Computed values

Compound, System, Theory, Remark, Result
amorphous SiO2 with 4.1 OH per nm², "surface O atom (bonded to Si, and to Si of the adsorbate; 0.4 Å below the adsorbate-free surface's top heavy atom) beside the adsorbed product of the step O-H* + SiHMe(OEt)2 → O-SiHMe(OEt)* + EtOH, coverage 0.69 per nm²", r2SCAN ΔSCF on r2SCAN+rVV10 geometries, "its lab check passed, but had no case like this; one small patch, and a learned potential made the glass; the surface is metastable, as it has a lower form; the product may have lower forms", "BE(O 1s) relative to E_vac of the surface prior to adsorption (single-line experimental calibration) 537.93 eV; ΔBE(O 1s) vs. the substrate peak -0.27 eV; O 1s CLS in the initial-state approximation, relative to the substrate peak -0.32 eV; screening component of the substrate-referenced oxygen 1s binding-energy shift 0.05 eV"
amorphous InGaZnO₄ with a surface OH density of 6.9 nm⁻², "surface O atom (bonded to Ga and In, and to Sn of the adsorbate; 0.3 Å below the adsorbate-free surface's top heavy atom) beside the adsorbed product of the step O-Sn(NMe2)3* + H2O → O-Sn(NMe2)2(OH)* + HNMe2 (earlier: Sn(NMe2)4 binds at O-H and loses NMe2 as HNMe2), coverage = 0.86/nm2", HSE06 ΔSCF on r2SCAN+rVV10 geometries, "its lab check passed, but had no case like this; one small patch, and a learned potential made the glass; the surface is metastable, as it has a lower form; the product may have lower forms", BE(O 1s) relative to E_vac of the surface prior to adsorption (single-line experimental calibration) 534.91 eV; ΔBE(O 1s) vs. the substrate peak 0.37 eV